amorphous Zn48Sn39Zr13 oxide
functional: r2SCAN meta-GGA
remark: a learned potential made the glass
total dielectric constant (electronic + ionic): 15.8